Simulation summary

CaGe(BO<sub>3</sub>)<sub>2</sub> in No. 148, (10-14) slab by the study of adsorption in HSE06+D4 (starting from r2SCAN's structures) → adsorption energy of H2O by HSE06+D4 -1.02 eV